Calculated properties

We ran transition-state theory on rev-vdW-DF2//r2SCAN+rVV10 on the reaction SiHCl2* → SiHCl* + Cl* (decomposition of an adsorbed fragment; the group's Cl moves to a surface Si atom that is three or more bonds from its site, and its Si atom bonds to a surface Si atom that is two bonds from its site) at the two atoms of one dimer (Si-SiHCl2 and Si-H) on clean Si(001)-(2×1) apart from the reaction site (surface cell area 2.36 nm²) (remark: r2SCAN+rVV10 missed its lab check on barriers; a state with two lone dangling bonds may have a lower, spin-polarized form) and found that its log₁₀ of the first-order rate constant for crossing the barrier from the start of the path, in s⁻¹, at 400 °C is 7.9, its log₁₀ of the first-order rate constant for crossing the barrier from the start of the path, in s⁻¹, at 600 °C is 8.9, its log₁₀ of the first-order rate constant for crossing the barrier from the start of the path, in s⁻¹, at 800 °C is 9.6 and its log₁₀ of the first-order rate constant for crossing the barrier from the start of the path, in s⁻¹, at 1000 °C is 10.0. When the reaction O-InMe2* + O3 → O-InMe(CH2-OOOH)* (oxidant's insertion; following O-H* + InMe3 → O-InMe2* + CH4; the grafted In is bonded to one O and one OH of the surface) on α-cristobalite SiO2(101) with 4.9 Q3 silanols (single Si-OH) per nm² (surface cell area 1.63 nm²) is calculated with transition-state theory on rev-vdW-DF2//r2SCAN+rVV10 (remark: not checked against measurements; an electron probably moves on adsorption; one determinant describes ozone poorly; the surface has already gained unpaired spins), the log10 of the rate constant in s⁻¹ from the adsorbed state at 100 °C is 3.8, the log10 of the rate constant in s⁻¹ from the adsorbed state at 200 °C is 5.7, the log10 of the rate constant in s⁻¹ from the adsorbed state at 300 °C is 7.0 and the log10 of the rate constant in s⁻¹ from the adsorbed state at 400 °C is 7.9.